Calculated properties

HSE06 predicts that the Cd-Y-Sn compound CdYSn2 [P4/mmm, No. 123] has a density of states within about 0.2 eV of the Fermi level of 0.408 states/eV per atom, a mean Fermi velocity of 7.293 10⁵ m/s, a shear modulus (Hill average) of 21.92 GPa, a Young's modulus (Hill average) of 58.88 GPa, an elastic constant C11 of 80.20 GPa and an elastic constant C12 of 59.00 GPa.

LDA predicts that Zr2N (zirconium nitride) [R-3m, No. 166] has a density of states within about 0.2 eV of the Fermi level of 0.664 states/eV per atom and a mean Fermi velocity of 4.090 10⁵ m/s.

PBEsol+SOC predicts that TiNbAlC (titanium niobium aluminum carbide) [P6_3mc, No. 186] has a density of states within about 0.2 eV of the Fermi level of 0.344 states/eV per atom.

rev-vdW-DF2 gives the Co-Au-Bi compound CoAuBi3 [P2_1/m, No. 11] (+2% equibiaxial strain in (001)) a density of states within about 0.2 eV of the Fermi level of 0.623 states/eV per atom.

PBEsol predicts that InGaBSb3 [Cm, No. 8] has a density of states within about 0.2 eV of the Fermi level of 0.055 states/eV per atom, a shear modulus (Hill average) of 33.99 GPa, a Young's modulus (Hill average) of 85.50 GPa, a Poisson's ratio (Hill average) of 0.258, a Vickers hardness (empirical estimate) of 5.132 GPa and a longitudinal speed of sound in a polycrystal of 4.194 km/s.

HISS predicts that the Au-Al compound AuAl [P2_13, No. 198] has a density of states within about 0.2 eV of the Fermi level of 0.163 states/eV per atom.

BEEF-vdW gives CaLaIn4 [Imm2] (-3% uniaxial strain along [100]) a density of states within about 0.2 eV of the Fermi level of 0.577 states/eV per atom, an energy relative to the unstrained cell of 4.976 meV/atom and a uniaxial stress, positive in tension of -1.768 GPa.

PBEsol+SOC predicts that RuCuBi2O6 (ruthenium copper bismuth oxide) [R3, No. 146] (at 2 GPa) (remark: not the ground state; doubtful: the run may have ended in a false, metastable or unconverged electronic or spin state) has a density of states within about 0.2 eV of the Fermi level of 0.775 states/eV per atom and a largest spin moment on one atom of 0.001 μB.